First-principles data

According to HSE06 on r²SCAN geometries, an O atom (bonded to 1 In and 2 Ga; 3.48 Å from the defect) at an O vacancy holding one H (charge +1; as H on metal; the missing O was bonded to 1 In and 2 Ga; nearest metals Ga at 2.0 Å, In at 2.1 Å, Ga at 2.2 Å, Ga at 3.1 Å and In at 3.6 Å) in a-In–Ga–Zn–O with cation ratio In:Ga:Zn = 1:4:1 (remark: such values missed their lab check; a learned potential made the glass) has a quadrupole coupling C_Q of ¹⁷O of 5.52 MHz. At the rev-vdW-DF2 level, the band of the rock of CH3 bonded to C (the higher in wavenumber of 2 such; 2 modes per cell) at the reacting site after the step Ru(dmbd)(CO)3 → Ru(dmbd)(CO)2* + CO (dmbd = 2,3-dimethylbutadiene) on β-Si3N4(0001) with 6.0 NH2 and 6.0 NH per nm² (1.5 nm² cell) (remark: such values missed their lab check in r2SCAN+rVV10; the product may have lower forms) shows a harmonic wavenumber (intensity-weighted mean) of 1018 cm-1. According to DD-r²SCAN, the fluorine-magnesium pair (F_i–Mg_Si) in 4H-SiC (Si(k) site, total magnetization 2 μ_B (q = +1) and 1 μ_B (q = 0)) (remark: the spin is unsure; the carrier changes its orbital on the way; such barriers missed their lab check, and real ones can be far lower) has a classical capture barrier from the configuration-coordinate curves (hole capture at charge 0) of 0.12 eV and a Marcus capture barrier (hole capture at charge 0) of 0.03 eV. At the r²SCAN on HSE06 geometries level, tantalum at the hafnium position (TaHf) in ordered Hf0.5Zr0.5O2 [Pc, no. 7] (polar orthorhombic phase, Hf and Zr in alternate (001) planes, charge 0, spin 1/2, about C1 symmetry, nucleus: Ta with 7 O at 2.03 to 2.27 Å, part of the defect and with the most spin) shows a net spin on the atom (in its Voronoi cell) of 0.649 electrons. At the PBEsol level, Cl migration by the interstitial mechanism in zinc-blende GaP [F-43m] (path: the lowest for long-range travel, charge -1) (remark: a rival form or path lies close; not checked against measurements) shows a lowest principal value of the saddle's elastic dipole less the ground state's orientation average (positive if it expands the crystal) of -5.3 eV, a middle principal value of the saddle's elastic dipole less the ground state's orientation average (positive if it expands the crystal) of -3.3 eV and a highest principal value of the saddle's elastic dipole less the ground state's orientation average (positive if it expands the crystal) of 9.9 eV. At the HSE06 level, fluorine at the tellurium position (FTe) in zinc-blende CdTe (N↑ − N↓ equivalent to 1 μB at q = 0 and 0 μB at q = -1) (remark: one charge is never the lowest (negative U); it has rearranged away from the named sites; from an extrapolated curve; such barriers missed their lab check, and real ones can be far lower) shows a classical capture barrier from the configuration-coordinate curves (hole capture at charge -1) of 0.22 eV. According to r2SCAN, an In atom (bonded to 5 O and 1 H; to 6 O without the defect; 2.03 Å from the defect) at an O vacancy holding one H (charge -1; as H on metal; the missing O was bonded to 4 In; nearest metals In at 1.8 Å, In at 1.9 Å, In at 2.1 Å, In at 2.8 Å and Ga at 3.7 Å) in a-In–Ga–Zn–O with cation ratio In:Ga:Zn = 5:1:3 (remark: not checked against measurements; a learned potential made the glass; it may ionize in a larger cell; metals trap two of the electrons, and in HSE06 such forms are almost never as stable as charge +1; without the cell's charged background, about 0.2 eV higher per unit of positive charge; with the core hole its sign may differ) has an initial-state In 1s binding-energy shift (relative to its element's mean in the defect-free film) of 0.04 eV and an initial-state In 1s binding-energy shift (relative to the same atom without the defect) of 0.48 eV. At the r²SCAN+rVV10 level, NaCl-type AlN with 4.17% B and 4.17% La substitution on the cation sublattice (fully relaxed, single Al44B2La2N48 SQS) shows an effective coordination number of Al of 5.5, a mean bond length of Al of 2.023 Å, an effective coordination number of La of 5.9, a mean bond length of La of 2.327 Å, an effective coordination number of B of 3.0 and a mean bond length of B of 1.496 Å. At the r²SCAN+rVV10 level, the reaction O(surface) + Cl2(g) → 2 Cl(surface) + 1/2 O2(g) on initially bare α-Al2O3(1-102), after replacing 0.8 O per nm² by 2 Cl each (1.22 nm² cell) (remark: not checked against measurements) shows a mean reaction energy (from zero up to this coverage) of -0.57 eV. According to PBEsol on r²SCAN geometries, dissolved Ga in WSi2 [I4/mmm] (rich limits set by the pure elements or spontaneous vacancies, ignoring other compounds) (remark: the same calculation in r2SCAN missed its lab check; may not be converged with the cell's size; this route is in doubt) has an equilibrium activation energy of diffusion by Si vacancies, from its most stable site (W-rich) of 2.46 eV and an equilibrium activation energy of diffusion by Si vacancies, from its most stable site (Si-rich) of 3.13 eV. At the r²SCAN+rVV10 level, an SnS-type monolayer of SnSiSeTe (Si and Se above, Sn and Te below) (uniform polarization reversal at fixed lattice, s is the path length over all atoms) (remark: not checked against measurements) shows a polar displacement of the metals along the armchair axis at s = 0.26 Å of 0.57 Å, a polar displacement of the metals along the armchair axis at s = 0.49 Å of 0.42 Å, a polar displacement of the metals along the armchair axis at s = 0.72 Å of 0.23 Å, a polar displacement of the metals along the armchair axis at s = 0.99 Å of 0.10 Å, a polar displacement of the metals along the armchair axis at s = 1.26 Å of -0.09 Å and a polar displacement of the metals along the armchair axis at s = 1.55 Å of -0.32 Å. According to r²SCAN+rVV10, the reaction Si-CH3 + H2S → Si-SH + CH4 of one molecule with one Si-CH3 bond in porous organosilicate glass (SiCOH) with two methyl groups to three Si (modelled as Si27C18O45H54) (at one 1.84 Å bond picked for a low product, with the attacked Si bonded to 3 O and 1 C, and the leaving C to 3 H and 1 Si at angles of 109°, 111° and 113° to the bond) (remark: the glass is a bond-switching model) has a zero-point correction to the energy of the molecule beside the bond before it reacts (relative to the free gas and the empty glass) of 0.05 eV, a zero-point correction to the transition-state energy (relative to the free gas and the empty glass) of 0.00 eV and a zero-point correction to the reaction energy (from the free gas and the empty glass, with the by-product removed to the gas) of 0.07 eV. According to LC-ωPBE-D3(BJ)/SMD//B3LYP-D4 with no outer waters, the aqueous conversion of [Co(C6H8N3O2)(H2O)3]⁺ (octahedral, quartet, ligand bound by 1 amine N, 1 carboxyl O and 1 ring N, protonated at ring N) to [Co(C6H8N3O2)(H2O)2]⁺ (square pyramidal, quartet, ligand bound by 1 amine N, 1 carboxyl O and 1 ring N, protonated at ring N) (balanced by liquid water; ligand, in any protonation state: L-histidinate) (remark: not checked against measurements) has a standard Gibbs energy change at 25 °C of 8.0 kJ/mol. According to HSE06, W on Hf's site in HfO2 [Pca21] (charge 0, spin 1, about C1 symmetry, nucleus: W with 7 O at 2.04 to 2.25 Å, part of the defect and with the most spin) (remark: transition-metal guests' couplings missed their lab check; much of the isotropic part may be the PAW potential's error; the PAW potential made test molecules' isotropic parts too large; the electron may be partly the host's own; the orbital term is left out, and may be large; the isotropic part lacks core polarization; in a test radical the isotropic part was over 25% off the all-electron value) has an isotropic ¹⁸³W hyperfine coupling a of -184 MHz. At the HSE06 on r²SCAN geometries level, an O atom (bonded to 4 Zn at 1.88 to 2.13 Å) in amorphous In-Zn oxide (In:Zn = 1:5) (defect-free, quenched sample 4) (remark: such values missed their lab check; a learned potential made the glass) shows a quadrupole coupling C_Q of ¹⁷O of 3.68 MHz. According to RPBE//rev-vdW-DF2, the reaction AlH3(N(CH3)3)* → AlH2(N(CH3)3)* + H* on Al-terminated Al3Ta(110) precovered with 7.2 CH3 per nm² (supercell area of 1.4 nm²) (remark: an adsorbed state may be short-lived; the layer has a lower arrangement that the search missed; only an estimate, as no saddle converged; the reactant is unbound in this method, so this means little) has an activation barrier from the adsorbed reactant of 0.12 eV. According to PBEsol, the band of the O-H stretch of OH bonded to Zn (one mode per cell) at the reacting site before the step Zn-O-H* + HfCl4 → Zn-O-HfCl3* + HCl (earlier: ZnMe2 binds at O-H and loses Me as CH4, then H2O replaces the grafted group's Me with OH, releasing CH4) on α-cristobalite SiO2(101) with 4.9 single silanols per nm² (1.6 nm² cell) (remark: not checked against measurements; rough, from few k-points) has an infrared intensity (per cell, summed over both in-plane directions) of 51 km/mol. At the DLPNO-CCSD(T)/CBS//B3LYP-D4 plus ωB97M-V/SMD solvation with no outer waters and a literature proton hydration energy level, the aqueous equilibrium [Au(C3H3O4)(OH)(H2O)2]⁺ ⇌ [Au(C3H2O4)(OH)(H2O)] + H2O + H⁺ (ligand, in any protonation state: malonate) (remark: the same calculation in ωB97M-V/SMD missed its lab check; the method's mean absolute error on like measurements is 4.4 log units) shows a pKa at 25 °C of -7.4. At the optB88-vdW//rev-vdW-DF2 level, HCN* → CH* + N* on the Mo/Si-terminated (110) surface of tetragonal MoSi2 (remark: not checked against measurements) shows a reaction energy (each species adsorbed separately) of -1.26 eV. According to HSE06 on r²SCAN geometries, an O atom (bonded to 4 In at 2.13 to 2.45 Å) in a-In–Ga–Zn–O with cation ratio In:Ga:Zn = 10:1:1 (sample 6, generated by quenching, no defect introduced) (remark: such values missed their lab check; a learned potential made the glass) has a quadrupole coupling C_Q of ¹⁷O of 2.41 MHz. At the r²SCAN+rVV10 level, the reaction B(CH3)3(g) → B(CH3)2* + CH3* (dissociative adsorption) at two neighbouring top atoms (bare C and bare C) on otherwise H-passivated C(111) diamond surface (0.88 nm² supercell) (remark: this method missed its lab check on barriers; a spin crossing wasn't calculated) shows an activation barrier (from the adsorbed state) of 0.43 eV, a reverse barrier of 2.27 eV and an overall barrier (largest rise from any state to a later one) of 0.43 eV. According to ωB97X-D3(BJ), the reactant complex of the gas-phase protolysis Ta((CH3)3CN)(N(CH3)2)3 + HCOOH → Ta((CH3)3CN)(N(CH3)2)2(HCOO) + HN(CH3)2 (singlet) has a Ta-N distance (bond that the reaction breaks) of 2.08 Å, a Ta-N Mayer bond order (bond that the reaction breaks) of 0.77, a H-O distance (bond that the reaction breaks) of 1.04 Å, a H-O Mayer bond order (bond that the reaction breaks) of 0.79, a Ta-O distance (bond that the reaction forms) of 3.93 Å and a Ta-O Mayer bond order (bond that the reaction forms) of 0.02. At the r²SCAN + T-matrix level, interstitial P in bixbyite In2O3 [Ia-3] (charge +5) (remark: not checked against measurements; the defect's scattering is probably a little low; a charged defect's resonance can depend on the cell's size; rough, as an atom is too loosely held to be harmonic) shows a lowest resonant phonon-scattering frequency (sharp or broad, from the scattering phase shifts) of 1.3 THz. At the r2SCAN level, a-In-Ga-Zn-O (In:Ga:Zn = 1:2:1) containing an Cl_i defect (relative to ½Cl2 with E_F at the conduction band minimum, for a site whose q = -1 configuration is chloride, Cl bridging Ga at 2.39 Å and Zn at 2.43 Å) (remark: a learned potential made the glass; not checked against measurements; one site in one model; includes a lasting rearrangement of the glass) shows a formation energy (charge -1) of -0.75 eV.